Task: estimate the HSE12s result for Zr2WC2 (P4/mbm).
Answer: lowest optical phonon at the zone centre (negative if imaginary) 112.8 cm⁻¹

Task: estimate the rVV10 result for C$_{14}$H$_{24}$Pb$_2$ (C2/m, no. 12).
Answer: lowest optical phonon at the zone centre (negative if imaginary) -31.28 cm⁻¹

Q: What does PET-OMat-S (machine-learned potential) give for intermetallic Rh$_2$CoAl$_2$ (I4/mmm, no. 139)?
A: The lowest optical phonon at the zone centre (negative if imaginary) is 134.3 cm⁻¹.

Task: estimate the LDA result for SbO$_2$IF$_8$ (P2$_1$/c, no. 14) (at 8 GPa).
Answer: lowest optical phonon at the zone centre (negative if imaginary) 70.89 cm⁻¹